Calculated properties

Q: What does PBEsol ΔSCF on r2SCAN+rVV10 geometries give for a C atom (bonded to H and 2 C, and to Ru of the surface; one of 4 alike) of intact adsorbed benzaldehyde on O-precovered Ru(0001) (0.25 ML, hcp sites, 2×2) (coverage 0.99 × 10¹⁴ cm⁻²) (remark: not checked against measurements; a bond of the surface opens)?
A: The core-level C 1s binding-energy shift (relative to C bonded to H and 2 C in gaseous benzaldehyde, 1.38 and 1.40 Å from its heavy neighbours, after adding the adsorbate-free surface's work function) is -1.36 eV.

Task: estimate the r²SCAN result for a Hᵢ center in W [Pm-3n, no. 223] (a further low-energy defect structure, 4 W adjacent to the H atom, which lies 1.79 Å from the closest ideal W site).
Answer: vibrational energy ħω of H in the fixed host (lowest of three modes) 145 meV, vibrational energy ħω of H in the fixed host (middle of three modes) 145 meV and vibrational energy ħω of H in the fixed host (highest of three modes) 203 meV

Q: What does rev-vdW-DF2 give for Si adatom layer on Si/Ti-terminated Ti₅Si₃(0001) (1.44 nm² of surface per periodic cell) (remark: lies above a mixture of thinner and denser layers in rev-vdW-DF2; the program warned about an electronic state)?
A: The work function (8.3 per nm²) is 5.01 eV, the mean Bader charge per adsorbate (8.3 per nm²) is -0.25 e, the work function (10.4 per nm²) is 4.86 eV, the mean Bader charge per adsorbate (10.4 per nm²) is -0.21 e, the work function (12.5 per nm²) is 4.68 eV and the mean Bader charge per adsorbate (12.5 per nm²) is -0.19 e.

Q: What does HSE06 give for interstitial Cr in GeSi3 [P-4m2] (an ordered alloy) (remark: a lower state may be missing; a less sure level; may be too deep; less sure for a partly filled d or f shell; this method missed its lab check)?
A: The transition level above valence band (+1/0) is 0.91 eV and the transition level below conduction band (+1/0) is 0.01 eV.

Q: What does optB88-vdW//rev-vdW-DF2 give for the reaction CH3CHC(C)O* → CH2CHC(C)O* + H* on Mo(321) (remark: the same calculation in rev-vdW-DF2 missed its lab check)?
A: The activation barrier from the adsorbed reactant is 0.45 eV.

Task: estimate the rev-vdW-DF2//r2SCAN+rVV10 result for the etch step F2(g) → F (on a further Si) + F (on its neighbour Si and a further Si), with the surface's Si-Si parted (the first reaction of F2 near the Si-Si back bond of (*Si)3SiF) on Si(111):F with one F per top Si (simulation cell with a 1.15 nm² cross-section parallel to the surface) (remark: r2SCAN+rVV10 missed its lab check on barriers; another bond may react more easily).
Answer: activation barrier (from the adsorbed state) 0.22 eV, transition-state energy (relative to the separated reactants) 0.14 eV, reverse barrier 5.49 eV and overall barrier (largest rise from any state to a later one) 0.22 eV

Q: What does r²SCAN give for an O atom (bonded to 4 In at 2.10 to 2.30 Å) in amorphous In-Ga-Zn oxide (In:Ga:Zn = 2:1:1) (defect-free, quenched sample 7) (remark: such values missed their lab check; a learned potential made the glass)?
A: The quadrupole coupling C_Q of ¹⁷O is -2.37 MHz and the field-gradient asymmetry η is 0.67.

Task: estimate the transition-state theory on ωB97M-V//r2SCAN+rVV10 result for bis(tert-butylimido)bis(dimethylamido)molybdenum adsorbed on a full inhibitor layer of butylphosphonic acid (bound by BuPO3H2 + OH* → PC4H10O3* + H2O; 5.4 per nm²), less one molecule per cell, on a-Al₂O₃ (7.2 OH/nm²) (1.11 nm² supercell, gas pressure 10 Pa) (remark: not checked against measurements; crowded by its periodic images; one patch of a glass that a learned potential made; the reference layer relaxed to a lower form; the slab has a lower form; with estimated vibrations).
Answer: log10 of the equilibrium fractional coverage by the intact molecule, ignoring reactions (250 °C) -6.4